DFT results

r²SCAN+rVV10 predicts that Zn on the Al site at the 180° domain boundary on the (11-20) plane in wurtzite AlN (armchair IDB, charge state q = -1, defect coverage of 1 per 107 Å² of domain wall) has a shortest bond of Zn (at its best place at the wall) of 2.01 Å, a Bader charge of Zn (at its best place at the wall) of 1.09 e, a shortest bond of Zn (in its preferred domain) of 2.01 Å and a Bader charge of Zn (in its preferred domain) of 1.09 e.